First-principles data

With GGA-PBEsol, we obtain for the cobalt aluminum silicide Co2AlSi [Immm, #71] a mean density of states in a window of roughly ±0.4 eV centred on E_F of 0.470 states/eV per atom, a spin polarisation of the electronic states near the Fermi level of 14.55 % and a largest atomic spin magnetic moment of 0.592 Bohr magnetons.